| Formula | Space group | System | Functional | Remark | Result |
|---|---|---|---|---|---|
| trirutile nickel tantalate (100) | - | 4.7 Å thick film | PBEsol+DMFT | - | largest lasting moment of a d shell in the paramagnet 1.883 μB; largest instantaneous moment of a d shell 1.919 μB |
| Bi3O4Br | P4/mmm | neutral Bi interstitial, 32-atom cell | r²SCAN | - | largest shift of a host atom 1.352 Å |
| BaOsBiO6 | P312 | neutral O monovacancy (V(O)), 27 atoms per supercell | r²SCAN | - | largest shift of a host atom 0.830 Å |
| InGa5Te3Se3 | - | isolated sheet | PBEsol+D3 | doubtful | electron affinity 3.71 eV |
| Nb2CuC MAX phase (11-20) | - | 4.7 Å thick film | GGA-PBEsol | - | density of states within about 0.2 eV of the Fermi level 0.844 states/eV per atom |
| Fe2Co3Ni3 | P-4m2 | Cu substituting for Fe (next to 8 Co and 4 Ni), 1 in 8 | GGA-PBEsol | - | lattice constant a 3.510 Å; lattice constant c 6.869 Å; mean distance from the doped site to its 12 nearest neighbours 2.471 Å; change in volume per atom -0.003 % |
| TiRh2Al3 | - | (110) thin film, thickness: approx. 8 Å, indexing: ordered cell, substitution: Ru for outermost Al | r²SCAN | doubtful | work function 4.62 eV |
| HfSiC2 | P63mc | substitutional Sb on the Si site (Sb(Si)) (site 2 of 2), site fraction 1/12 | HSE | doubtful: it includes the strain energy of another functional's geometry | substitution energy 1.89 eV |
| HfSe3 | P21/m | sheet, 2 layers | HSE06+D3 | - | ionization potential 5.79 eV |
| Mg2Rh | I4/mcm | substitutional Cd on the Mg site (Cd(Mg)), site fraction 1/16 | GGA-PBEsol | - | density of states within about 0.4 eV of the Fermi level 0.450 states/eV per atom |
| CaNi2 (10-10) | P63/mmc | 13.0 Å thick film | HSE | - | density of states within about 0.2 eV of the Fermi level 0.522 states/eV per atom |
| WMo3Se7Te | P3m1 | substitutional In on the W site (In(W)), site fraction 1/4 | LDA | - | calculated gap between filled and empty levels 0.000 eV |
| Sc2Ge (001) | P4/nmm | 14.8 Å thick film | r2SCAN+rVV10 | - | density of states within about 0.2 eV of the Fermi level 0.521 states/eV per atom |
| La2Ti2SiO9 | C2/m | In substituting for Ti (site 1 of 2), 1 in 4 | HSE | - | calculated gap between filled and empty levels 0.555 eV; largest spin moment on one atom 0.344 μB |
| CdSiP2 | I-42d | Sb substituting for Cd, 1 in 8 | PET-OMAD-S (machine-learned potential) | - | substitution energy 1.99 eV |
| Mg2PtSn | P63/mmc | - | AM05 | - | calculated band gap 0.00 eV |